First-principles data

- the gas-phase dissociative electron attachment e⁻ + Ni(C2Me2)(CO)2 → Ni(CO)2⁻ + MeC≡CMe, C2Me2: 2-butyne: B2GP-PLYP-D3(BJ)//ωB97X-D3(BJ) (remark: not checked against measurements; the double hybrid and the other functionals disagree; spin-contaminated) thermochemical threshold energy at 0 K 2.99 eV
- gas-phase dissociative electron attachment e⁻ + SiBr(NMe2) → SiBr⁻ + NMe2: CCSD(T)//ωB97X-D3(BJ) (remark: not checked against measurements) thermochemical threshold energy at 0 K 2.69 eV
- gas-phase DEA reaction e⁻ + AlF → Al⁻ + F: B2GP-PLYP-D3(BJ)//ωB97X-D3(BJ) (remark: not checked against measurements) thermochemical threshold energy at 0 K 6.59 eV
- the gas-phase dissociative ionization e⁻ + NMe2Pr → CH3NCH2CH2CH3⁺ (rearranged) + CH3 + 2 e⁻, parent molecule: N,N-dimethylpropylamine: CCSD(T)//ωB97X-D3(BJ) thermochemical threshold energy at 0 K 8.39 eV
- gas-phase dissociative electron attachment e⁻ + TiCl3(acac) → TiCl2(acac) + Cl⁻, acac: acetylacetonato: ωB97M-V//ωB97X-D3(BJ) (remark: not checked against measurements) thermochemical threshold energy at 0 K -0.72 eV
- the gas-phase ion-pair formation e⁻ + TiF → Ti⁺ + F⁻ + e⁻: PBE0-D3(BJ)//ωB97X-D3(BJ) (remark: not checked against measurements) thermochemical threshold energy at 0 K 9.25 eV
- gas-phase ion-pair formation e⁻ + PhEt → CH2Ph⁺ + CH3⁻ + e⁻, parent molecule: ethylbenzene: r²SCAN-D4//ωB97X-D3(BJ) (remark: not checked against measurements) thermochemical threshold energy at 0 K 10.37 eV
- the gas-phase ion-pair formation e⁻ + SeCl(NHMe) → Se(NHMe)⁺ + Cl⁻ + e⁻: B2GP-PLYP-D3(BJ)//ωB97X-D3(BJ) (remark: not checked against measurements) thermochemical threshold energy at 0 K 7.00 eV